First-principles data

formula	space group	case	experiment	functional	calculated largest gap near EF [eV]	calculated ε(lowest unoccupied) − ε(highest occupied) [eV]
wurtzite SiGe	P63mc	-	Si0.5Ge0.5 (alloy, amorphous): optical gap 1.45 eV (film, hydrogenated a-Si,Ge:H, about 50 at.% Ge, glow discharge, Tauc plot)	r2SCAN	0.630	0.630
In2Ga2SSe3	P3m1	-	-	PBE0@PBE	1.829	1.829
Cd₄Se₃S	#215	Br-on-S substitution (Br_S), on 1 of 4 sublattice sites	-	LDA	0.440	0.000
zinc indium aluminum oxide Zn₃InAlO₆	#160	neutral native O interstitial (Oᵢ), 33-atom supercell	-	PBE0@PBE	3.570	3.570